Simulation summary

Task: estimate the HSE06 ΔSCF on r²SCAN geometries result for a defect pair of a substitutional B impurity at the Si site and a Cu interstitial in alpha-quartz silicon dioxide [P3_221, #154] (charge 0, atom: B with 4 O at 1.42 to 1.54 Å, part of the defect) (remark: such values missed their lab check, which had only other elements).
Answer: B 1s BE shift referenced to the boron-on-silicon defect with charge -1 1.34 eV

Task: estimate the PBEsol ΔSCF on r²SCAN+rVV10 geometries result for a B atom (in BClH3N2; bonded to N and Cl, and to N of the surface) of the adsorbed product of the step N-BCl2* + N2H4 → N-BCl(NHNH2)* + HCl (earlier: BCl3 binds at N-H and loses Cl as HCl) on β-Si3N4(0001) slab terminated by 6.0 NH2 and 6.0 NH per square nanometer of surface (surface concentration Γ = 0.67 nm⁻²) (remark: not checked against measurements; the product may have lower forms).
Answer: ΔBE(B 1s) vs. gas-phase BCl3 (reference B bonded to 3 Cl) -4.79 eV

Task: estimate the r²SCAN ΔSCF result for a substitutional vanadium impurity at the B site in c-boron nitride (charge +2, atom: B with 4 N at 1.53 to 1.59 Å, 2.6 Å from the defect) (remark: such values missed their lab check, which had only other elements).
Answer: ΔEB(B 1s) relative to the perfect crystal 1.53 eV, B 1s initial-state CLS vs. defect-free bulk 1.60 eV and screening contribution to the B 1s binding-energy shift with respect to the pristine crystal -0.07 eV

Q: What does PBEsol ΔSCF on r²SCAN geometries give for a defect pair of a substitutional B impurity at the Si site and a substitutional vanadium impurity at the Si site in 4H-silicon carbide [P6_3mc, #186] (4H polytype, charge 0, on the Si site with 4 C at 1.89 to 1.90 Å and the Si site with 4 C at 1.88 to 1.89 Å, atom: B with 4 C at 1.74 to 1.82 Å, part of the defect) (remark: such values missed their lab check, which had only other elements)?
A: The B 1s BE shift referenced to the boron-on-silicon defect with charge -1 is 0.54 eV.

Task: estimate the r²SCAN ΔSCF on r²SCAN+rVV10 geometries result for a B atom (in B2H5; bonded to 3 H and B, and to Ti of the surface) of the adsorbed product of the step B2H6 → H* + B2H5* (B2H6 dissociates at its B-H bond) on bare TiN(100) (coverage 0.86 per nm²) (remark: not checked against measurements; the product may have lower forms).
Answer: B 1s CLS (reference: B bonded to 4 H and B in B2H6 gas, adsorbate-free surface WF added) -4.66 eV, boron 1s binding energy shift excluding final-state relaxation (measured from B with 4 H and one B as bonded neighbours in B2H6 vapour, aligned to the vacuum level by adding the adsorbate-free work function) -1.12 eV and screening contribution to the B 1s binding energy shift with respect to B bound to 4 H and B in gaseous B2H6 (adsorbate-free surface work function added) -3.54 eV

Task: estimate the r²SCAN ΔSCF result for a defect pair of a substitutional B impurity at the Al site and a substitutional Be impurity at the Al site in aluminum nitride (charge -1, atom: B with 4 N at 1.62 to 1.73 Å, part of the defect) (remark: such values missed their lab check, which had only other elements).
Answer: B 1s BE shift referenced to the boron-on-aluminum defect with charge 0 -0.65 eV, B 1s BE shift due to initial-state effects, relative to the B-on-Al defect at q = 0 -0.64 eV and B 1s XPS shift due to final-state effects (referenced to boron substituting for aluminum in the 0 charge state) -0.01 eV

Task: estimate the CCSD(T) with a fixed core hole on r²SCAN+rVV10 geometries result for a B atom (bonded to H and 2 N; one of 3 alike) of gaseous borazine (isolated molecule).
Answer: ΔBE(B 1s) vs. gas-phase BCl3 (reference B bonded to 3 Cl) -3.84 eV